Computed values

| Crystal | Case | Functional | Remark | Activation barrier (from the adsorbed state) [eV] |
|---|---|---|---|---|
| bare a-HfO2 | reaction Ru(EtCp)2 → Ru(EtCp)* + EtCp* (Ru(EtCp)2 = bis(ethylcyclopentadienyl)ruthenium), 1.19 nm² surface unit cell | HSE06-D3(BJ)//r²SCAN+rVV10 | r2SCAN+rVV10 missed its lab check on barriers; a lower path may exist; crowded by its periodic images; one patch of a glass that a learned potential made | 2.51 |